chalcopyrite lithium aluminum telluride by HSE06 hybrid DFT -> calculated lowest direct bandgap 3.08 eV
NaLi$_2$Zn$_3$P$_3$ (R3m) by r2SCAN+rVV10 -> V/N 15.8 Å3/atom
TlNiCl3 (Pnma) by r2SCAN+U+rVV10 -> V/N 22.9 Å3/atom
Ca$_3$CdSn$_2$ (P$\bar{3}$m1) by DFT (PBEsol) -> ρ$_{el}$-ph (T = 300 K, lowest-resistivity direction) 33.78 μΩ·cm, maximum-to-minimum directional resistivity ratio 1.18, phonon-limited electrical resistivity at 77 K from the Ziman formula 8.19 μΩ·cm, temperature coefficient of resistivity (TCR) due to electron-phonon scattering at room temperature 0.34 % per K, τ$_{Drude}$(300 K) 8.0 fs, Drude plasma frequency ω$_p$ from PBEsol 4.03 eV